{"compound": "GaOF", "space_group": "Pnma", "method": "optB86b-vdW", "theoretical band gap E_g [eV]": 2.81}
{"compound": "Na3SbTe3", "space_group": "P213", "method": "r²SCAN+rVV10, with faces that a learned potential relaxed and DFT didn't", "nanoparticle formation energy ΔE_f at a size of 5 nm, using slab models relaxed only with a machine-learned interatomic potential [eV atom⁻¹]": -0.691}
{"compound": "K8Sr8PbSn7HCl38F", "space_group": "P1, #1", "system": "neutral tin vacancy defect (VSn), Sn-rich chemical potentials", "method": "DFT-r2SCAN", "energy of formation [eV]": -0.14}
{"compound": "M'-yttrium tantalate", "system": "ion: Cu, by: interstitial, directions: 1", "method": "HSE06 (on a learned potential's structures, which DFT didn't relax again where its forces were small, with any size correction from that potential's own relaxations, and in HSE06's lattice)", "lowest barrier to long-range interstitial Cu migration with the HSE06 hybrid functional [eV]": 0.59}
{"compound": "RbInO2", "space_group": "P3_121, #152", "method": "DFT-HSE06", "theoretical E_g (direct) [eV]": 3.19}
{"compound": "Hf2V3Si", "space_group": "P6_3/mmc, #194", "method": "DFT-r2SCAN", "shear modulus [GPa]": 72, "Young's modulus (Y) [GPa]": 182}
{"compound": "Sr4Bi2O9", "space_group": "P2_1/c, #14", "system": "substitutional sodium on the strontium site (NaSr)", "method": "the study of a defect (r²SCAN, against HSE06's band edges)", "formation energy of the dopant with the Fermi level at midgap [eV]": 1.88}
{"compound": "RhNbO4", "space_group": "I4_1md, #109", "method": "DFT-r2SCAN", "magnetic moment per atom [μB per atom]": 0.00}
{"compound": "CuAlSi2As4(102) surface", "space_group": "I-4, #82", "method": "DFT-r2SCAN", "remark": "may be polar", "surface energy per unit area [J/m²]": 0.83}
{"compound": "HfTa2N(001) surface", "space_group": "P4/nmm, #129", "method": "DFT-r2SCAN", "WF [eV]": 3.00}
{"compound": "lithium hexaboride (LiB6)", "space_group": "Pm-3m, #221", "method": "DFT-r2SCAN", "ρ_calc [g/cc]": 1.69, "energy above the lowest-energy combination of other phases [meV atom⁻¹]": 176, "density of states at the Fermi energy [per eV per atom]": 0.14}
{"compound": "Mn2FeRh2Pd2Pb(001) surface", "space_group": "Pmmn, #59", "method": "DFT-r2SCAN", "WF [eV]": 4.23}
{"compound": "Ag2MgGeSe4", "space_group": "P-42m, #111", "system": "neutral germanium vacancy defect (VGe)", "method": "r²SCAN+rVV10", "total magnetic moment change ΔM upon vacancy formation [μ_B]": 0.00}
{"compound": "Li3Zn2Be2Al3S10(107) surface", "space_group": "I-42d, #122", "method": "DFT-r2SCAN", "remark": "may be polar", "surface energy per unit area [J/m²]": 0.71}
{"compound": "CsCdAs", "space_group": "P4/nmm", "method": "an optimally tuned hybrid (PBE-based, with a spin-orbit correction)", "theoretical band gap indirectness (E_dir − E_g) from the optimally tuned hybrid [eV]": 0.09}
{"compound": "YWSbO6", "space_group": "P2/c, #13", "method": "DFT-r2SCAN", "V/N [Å3/atom]": 13.9}
{"compound": "(NH4)2ThW6(S2)6(S6)S2Br8Cl6", "space_group": "P-1, #2", "method": "HSE06+D3", "theoretical E_g (direct) [eV]": 3.07, "theoretical fundamental gap including spin–orbit effects [eV]": 2.96, "ρ_calc [g/cc]": 4.41, "energy above the lowest-energy combination of other phases [meV atom⁻¹]": 107}
{"compound": "MgZnAlO2(BO3)", "space_group": "Pbam, #55", "system": "(201) facet", "method": "DFT-r2SCAN", "surface energy per unit area [J/m²]": 1.15}
{"compound": "Sr3Ti14N21", "space_group": "P3, #143", "method": "DFT-r2SCAN", "bulk modulus B [GPa]": 152}
{"compound": "Cd4(SH)S3Cl(001) surface", "space_group": "P2_1/m, #11", "method": "r²SCAN+rVV10", "E_vac − E_VBM (semilocal DFT) [eV]": 6.25, "E_vac − E_CBM (semilocal DFT) [eV]": 4.30}
{"compound": "Cu3AuO4", "space_group": "P-6m2, #187", "method": "DFT-r2SCAN", "E_form [eV atom⁻¹]": -0.57}
{"compound": "BiInF8(010) surface", "space_group": "Cmmm, #65", "method": "HSE06, as a correction to r²SCAN+rVV10", "E_vac − E_VBM (HSE06) [eV]": 11.45, "electron affinity χ of the lowest-energy surface calculated with HSE06 [eV]": 8.36}
{"compound": "Re3Co", "space_group": "Pmmn, #59", "method": "DFT-r2SCAN", "V/N [Å3/atom]": 13.6}
{"compound": "bismuth vanadate (BiVO4)", "space_group": "I4_1/acd, #142", "method": "r²SCAN, from the elastic constants", "longitudinal elastic wave velocity of the polycrystalline aggregate [km/s]": 4.26, "polycrystalline shear wave velocity v_s [km/s]": 2.17, "θ_D from the elastic constants C_ij [K]": 287}